DFT results

compound, space group, functional, remark, energy relative to the composition-weighted average of HfZrSi4 and HfTaSi4 in their F222 forms [meV atom⁻¹]
Hf2ZrTaSi8 (hafnium zirconium tantalum silicide), "C222, No. 21", RPBE, doubtful: it includes the strain energy of another functional's geometry, -1.598